Computed values

r2SCAN predicts that a (11-23)-oriented surface of Pt2Te in P6_3/mmc has a specific surface energy of 0.79 J/m^2. r2SCAN gives a (151)-oriented surface of MoIr5 in Cmmm a specific surface energy of 2.89 J/m^2.